DFT results

r2SCAN+D3(BJ)-ATM predicts that the N_O defect (next to 1 Bi) in KBa2BiO5 (Immm, orthorhombic) (1/20 substitution) has a ΔE_sub of 4.9 eV.
PBEsol gives V substituting for Si in hexagonal WSi2 (P6222) (1 in 18) a ΔE_sub of 1.1 eV.
PBEsol predicts that the Fe_Pd defect (site 3 of 4) in Pd9NiIn2 (P4/mmm, tetragonal) (1/18 substitution) has a ΔE_sub of 0.8 eV.
r2SCAN predicts that Cl substituting for O (3-fold site) in SrTi2Nb2O6 (Cmmm) (1 in 18) (remark: doubtful: it includes the strain energy of another functional's geometry) has a ΔE_sub of 3.2 eV.
HSE06 gives the Ga_Ge defect (site 3 of 5) in SnGe5S3Te3 (P1, triclinic) (1/10 substitution) (remark: doubtful: it includes the strain energy of another functional's geometry) a ΔE_sub of -0.1 eV.
r2SCAN+rVV10+SOC gives the Na_Sb defect (5-fold site) in Sb2AsS2 (C2/m, monoclinic) (1/12 substitution) a ΔE_sub of -0.7 eV.
PBEsol gives the Sc_Y defect in Y2Co3Ge (R-3m, rhombohedral) (1/8 substitution) a ΔE_sub of -0.4 eV.
MACE-MPA-0 (machine-learned potential) gives the Sb_Ge defect in Sc3GeTe2 (C2/c, monoclinic) (1/6 substitution) a ΔE_sub of -0.1 eV.
PBEsol predicts that the Pd_Cu defect in Ba2CuO3 (Immm, orthorhombic) (1/5 substitution) has a ΔE_sub of -0.2 eV.
r2SCAN+rVV10 gives the Cu_Mg defect in Mg2PdZn5 (I4/mmm, tetragonal) (1/8 substitution) (remark: doubtful: the k-mesh, or the interpolation on it, may be too coarse) a ΔE_sub of 0.0 eV.
HSE06 gives Nb substituting for W (next to 6 Se) in W3MoSe3Te5 (P3m1) (1 in 9) (remark: doubtful: it includes the strain energy of another functional's geometry) a ΔE_sub of -1.4 eV.
WC predicts that the Sb_Fe defect in Fe2Al3Si (Fd-3m, cubic) (1/8 substitution) (remark: doubtful: it includes the strain energy of another functional's geometry) has a ΔE_sub of 4.0 eV.
PBEsol predicts that Bi substituting for Sn in AuSnAs (P3m1) (1 in 9) has a ΔE_sub of 0.3 eV.
PBEsol predicts that the Rh_Co defect (next to 1 Fe, 4 Sb and 3 Sc) in ScFeCo2Sb2 (Pmn21, orthorhombic) (1/8 substitution) has a ΔE_sub of -0.5 eV.
PBEsol predicts that the Hf_Sr defect in BaSrRhGe (R3m, rhombohedral) (1/7 substitution) (remark: doubtful) has a ΔE_sub of 0.7 eV.
MS-B86bl predicts that the W_Nb defect in Ti3Ta4NbC4 (P3m1, trigonal) (1/4 substitution) (remark: doubtful: it includes the strain energy of another functional's geometry) has a ΔE_sub of 0.6 eV.